Simulation summary

compound  symmetry  system  method  remark  result
In(CH2N2)(CH3PO3N2)(CH5PO3N2)2(OH)·2H2O  P1, triclinic  -  HSE06+D3  -  calculated Eg^dir 5.33 eV; bandgap calculated with spin–orbit coupling (SOC) 5.30 eV; density ρ 2.18 g/cc; decomposition energy (negative if stable) 185 meV/atom
Ba3AlAs3  Cmce  -  DFT (r2SCAN)  -  incompressibility 40 GPa
Sb2Te2S  Pnma, orthorhombic  (100) face  r2SCAN+rVV10  -  γ_surf 0.23 J/m²
Ga2MoO6  P42/mnm, tetragonal  (110) face  band alignment in G0W0 (on r2SCAN's bands)  -  G₀W₀ ionisation potential (IP) 8.59 eV; one-shot GW electron affinity at the most stable facet 6.56 eV
Li3PS4 (lithium thiophosphate)  I-42m, tetragonal  -  DFT (r2SCAN)  -  density ρ 1.91 g/cc; decomposition energy (negative if stable) 10 meV/atom; E_coh per atom 3.55 eV/atom
PbGeS2  R3m, rhombohedral  -  hybrid DFT (HSE06)  -  calculated band-gap energy 0.66 eV
Nb4AlC3 MAX phase  -  (10-10) face  DFT (r2SCAN)  -  work function 3.88 eV
UIrAl  P-62m, hexagonal  -  DFT (r2SCAN)  -  modulus of rigidity 57 GPa; E 151 GPa
Co2PdPt3  P4/mmm, tetragonal  double counting: fixed, kelvin: 600  r2SCAN+DMFT at 600 K with a fixed double counting  -  DMFT magnetic-ion character of the band-edge states (lesser of the two edge values, 0 if there is no gap or a broad band defines it) 0.00 %
Ni32Si32F  Cm, monoclinic  nonmagnetic calculation  DFT (r2SCAN)  -  density ρ 5.97 g/cc; E_coh per atom 5.06 eV/atom; D(EF) 0.269 per eV per atom
ZnTe  F-43m  neutral Zn vacancy, Zn-rich  r2SCAN+rVV10  -  E_form 2.51 eV
CdAlAsSe  R3m, rhombohedral  -  r2SCAN+rVV10  -  density ρ 4.85 g/cc; decomposition energy (negative if stable) 11 meV/atom; E_coh per atom 3.37 eV/atom
Ru2Be2Al  P4/mbm, tetragonal  -  DFT (r2SCAN)  -  incompressibility 217 GPa
Hf5Si3N  P63/mcm, hexagonal  B_i defect  DFT (r2SCAN)  -  binding energy of a single interstitial B atom -1.77 eV; V(host + one B atom) − V(host) 8.1 Å3; difference in total cell magnetic moment (with minus without one interstitial B atom) 0.00 Bohr magnetons
MgZnS2  P-4m2, tetragonal  (112) face  the study of adsorption in HSE06+D4 (starting from r2SCAN+rVV10's structures)  -  HSE06+D4 adsorption energy of oxygen 1.55 eV; HSE06+D4 adsorption energy of sulfur 0.54 eV; oxygen adsorption energy minus sulfur adsorption energy using HSE06 with the D4 dispersion correction 1.017 eV
Pd6Hg2B  Fm-3m, cubic  -  DFT (r2SCAN)  -  enthalpy of formation -0.30 eV/atom
Y2Zn17  R-3m, rhombohedral  -  DFT (r2SCAN)  -  density ρ 7.28 g/cc; decomposition energy (negative if stable) -11 meV/atom; E_coh per atom 2.03 eV/atom; D(EF) 0.21 per eV per atom
La4RhTe3  P2/c, monoclinic  -  r2SCAN+rVV10  -  elongation of the equilibrium morphology 1.09; ECS flatness 1.01; surface area fraction of the dominant form on the equilibrium crystal shape 40 %; mean surface energy of the equilibrium morphology 0.687 J/m²; ΔEf (5 nm particle) -1.355 eV/atom; sphericity of the Wulff shape 0.88
Mg2HgTe3  P3m1, trigonal  -  hybrid DFT (HSE06)  -  calculated band-gap energy 1.37 eV
Sr3Ga2O6  I4/mmm  (001) surface  DFT (r2SCAN)  -  ionisation energy 4.27 eV
alpha-LiAlO2  R-3m  (10-14) surface  HSE06, as a correction to r2SCAN+rVV10  -  HSE06 depth of the valence band maximum below the vacuum level 7.02 eV; electron affinity χ of the lowest-energy surface calculated with HSE06 -1.89 eV
FeO (iron(II) oxide)  C2/c, monoclinic  -  r2SCANh  -  net spin moment 0.00 μB/atom
AuCd5  P-62m, hexagonal  (0001) face  DFT (r2SCAN)  -  γ_surf 0.57 J/m²
Pd4Au3Pb  I4/mmm, tetragonal  -  DFT (r2SCAN)  -  modulus of rigidity 32 GPa; E 90 GPa
Tl2SnSb  P4mm, tetragonal  (110) face  DFT (r2SCAN)  -  γ_surf 0.29 J/m²
SnGe4O9  C2, monoclinic  -  hybrid DFT (HSE06)  -  calculated Eg^dir 4.79 eV; bandgap calculated with spin–orbit coupling (SOC) 4.63 eV
Ag2CdSiTe3Se  Cm, monoclinic  -  r2SCAN+rVV10  -  hydrogenic donor binding energy 11.4 meV; effective Bohr radius of a hydrogenic donor 55.4 Å; static permittivity εs in the screened Coulomb potential of a point charge 11.4
Zr2PdGa3  Cm  (001) surface  RPBE  -  RPBE E_ads(N2, molecular) -0.42 eV
Ag24CoP24S23  P1, triclinic  -  DFT (r2SCAN)  the magnetic order is undecided  net spin moment 0.01 μB/atom
Ag8Hg4CoGe3O16  C2, monoclinic  -  DFT (r2SCAN)  -  incompressibility 70 GPa
Cd3Bi4As2  P-1  (02-1) surface  r2SCAN+rVV10  -  work function 4.25 eV
PdGe2Si21O48  C2  -  DFT (r2SCAN)  -  atomic volume 12.9 A^3/atom